Sr3Ag2As3 (Immm) by r2SCAN -> E_f -0.96 eV/atom
trigonal Cr₄Ge₂O₉Cl₂ (P321) by r2SCAN+U+rVV10 -> E_f -2.04 eV/atom
schafarzikite (FeSb₂O₄) by r2SCAN+U -> E_f -1.51 eV/atom
tetragonal KLaAuAs (P4/mmm) by r2SCAN+rVV10 -> E_f -0.81 eV/atom
monoclinic Ru₃Ga (C2/m) by LDA -> E_f -0.08 eV/atom
tetragonal ordered Ba₀.₂Sr₀.₈Te (I4/mmm) by r2SCAN+rVV10 -> E_f -2.04 eV/atom
tetragonal TiAl₂Ge (I4/mmm) by r2SCAN -> E_f -0.38 eV/atom
triclinic GdGe₃₉SbTe₈Se₃₁ (P1) by r2SCAN -> E_f -0.17 eV/atom
tetragonal Ni₂PtGa (P4/mmm) by r2SCAN -> E_f -0.39 eV/atom
hexagonal La₃ScSb₅ (P6₃/mcm) by r2SCAN+rVV10 -> E_f -1.27 eV/atom
orthorhombic MnFe₆Ga₆ (Immm) by r2SCAN -> E_f -0.15 eV/atom
orthorhombic Ga₃AsSe₃ (Pmm2) by r2SCAN+rVV10 -> E_f -0.61 eV/atom
trigonal Mg₃Pt₈Te₁₁ (P-3) by r2SCAN -> E_f -0.53 eV/atom
ZrCu2Si2 (P4/nmm) by r2SCAN -> E_f -0.41 eV/atom
cubic Sc₂OsSi (F-43m) by r2SCAN+rVV10 -> E_f -0.51 eV/atom
In2GaAs3 (P3m1) by r2SCAN -> E_f -0.38 eV/atom
cubic K₆Mo₂O₉ (Fm-3m) by r2SCAN -> E_f -2.09 eV/atom
LiLa7Ni8O16(O2)8 (P1) by HSE06 -> E_f -1.64 eV/atom
trigonal Ir₅Pt₆Cu₄ (P3m1) by r2SCAN -> E_f -0.09 eV/atom
tetragonal Mg₂RuO₄ (P4₁22) by r2SCAN -> E_f -2.17 eV/atom
triclinic Co₈AlTi₃TcSi₁₆O₅₁ (P1) by r2SCAN+U+rVV10 -> E_f -2.58 eV/atom
Mn4NiBi2 (I4/mcm) by r2SCAN -> E_f -0.10 eV/atom
tetragonal scheelite TlReO₄ by HSE06 -> E_f -1.50 eV/atom
Ba3Cu2ScInO5Te2 (Cmce) by HSE06 -> E_f -2.10 eV/atom
Sn2Nb2O7 (Iba2) by r2SCAN -> E_f -2.28 eV/atom
tetragonal Ti₇Ta₂Pd₁₁ (P4mm), no spin by r2SCAN -> E_f -0.53 eV/atom
hexagonal TaNb₂GeC₂ (P6₃/mmc), no spin by r2SCAN -> E_f -0.60 eV/atom
BaSc2ZrS6 (C2/m) by r2SCAN+rVV10 -> E_f -2.18 eV/atom
rhombohedral Sb₂Se₂S (R-3m) by HSE06+D3 -> E_f -0.26 eV/atom
tetragonal Ni₂VPb (I4/mmm) by r2SCAN -> E_f -0.01 eV/atom
CuPdVO6 (P21/m) by r2SCAN -> E_f -1.16 eV/atom
cubic PdSiSe (P2₁3) by r2SCAN+rVV10 -> E_f -0.43 eV/atom